| Crystal | Symmetry | Case | Theory | Remark | Result |
|---|---|---|---|---|---|
| ceria (CeO2) | Fm-3m | sodium dopant on a cerium site | DD-RSH-CAM | r2SCAN misplaces the host's 4f levels | trap level E_t − E_v (+/0) 1.13 eV; trap depth E_c − E_t (+/0) 4.01 eV; trap level E_t − E_v (0/3-) 2.00 eV; trap depth E_c − E_t (0/3-) 3.14 eV |
| an extra Ru atom in amorphous Si4O5N2 | - | mean over cells' lowest sites | HSE06 on r2SCAN geometries | not checked against measurements; a learned potential made the glass | trap level E_t − E_v (2+/+) 0.97 eV; trap level E_t − E_v (+/0) 2.47 eV; trap level E_t − E_v (0/-) 3.56 eV |
| zircon (ZrSiO4) | - | oxygen divacancy, most stable configuration of each charge state | r2SCAN | its two charges lie on unlike sites or axes; not checked against measurements | trap level E_t − E_v (4+/+) 2.49 eV; pressure coefficient of the energy separation from the VBM up to the (+4/+1) level -17 meV/GPa; pressure derivative of the (+4/+1) level depth below the conduction-band minimum 44 meV/GPa |
| monoclinic hafnium oxide | P21/c | iridium dopant on a hafnium site, total magnetization (μB): 1 for q = -2, 0 for q = -3 | HSE06 | one charge is never the lowest (negative U) | trap level E_t − E_v (2-/3-) 4.10 eV; trap depth E_c − E_t (2-/3-) 1.62 eV |
| boron carbide (B4C) | Cm | interstitial arsenic | r2SCAN with HSE06 band edges | a lower state may be missing; the host's gap may be too narrow; the guest may have taken a host atom's site | trap level E_t − E_v (+/-) 1.91 eV; trap depth E_c − E_t (+/-) 1.89 eV |
| single Ni adatom on a freestanding 1T-PtS2 monolayer | - | - | dielectric-dependent range-separated hybrid r2SCAN | such values missed their lab check | trap level E_t − E_v (2+/+) -0.08 eV; trap depth E_c − E_t (2+/+) 3.24 eV; charge-state transition energy E(+2/+1) on the absolute vacuum scale -7.35 eV |
| indium gallium zinc oxide (ZnInGaO4) | R3m | rhodium dopant on an indium site | DD-RSH-CAM | less sure for a partly filled d or f shell; the carriers may be the host's own; a charge may not be stable; the host's gap may be too wide | trap level E_t − E_v (4+/2+) 0.70 eV; trap depth E_c − E_t (4+/2+) 3.76 eV |
| alpha-quartz germanium dioxide | P3121 | boron dopant on a germanium site, most stable configuration of each charge state | HSE06 | not checked against measurements | trap level E_t − E_v (0/-) 2.11 eV; pressure coefficient of the energy separation from the VBM up to the (0/-1) level -71 meV/GPa; pressure derivative of the (0/-1) level depth below the conduction-band minimum 127 meV/GPa |